Computed values

Q: What does HSE06 give for a vacancy of In in zinc-blende InP (F-43m) (charge -1, spin 1, about C2v symmetry, nucleus: P with 4 In at 2.56 to 2.57 Å, 4.08 Å from the atom with the most spin, mean of 2 alike) (remark: a lower, rearranged state exists; the ground state is unsure; the isotropic part lacks core polarization)?
A: The eigenvalue of A(³¹P) closest to zero is 7.28 MHz, the ³¹P A-tensor principal component of second-largest magnitude is 7.60 MHz and the largest-magnitude principal value of the ³¹P hyperfine tensor is 30.0 MHz.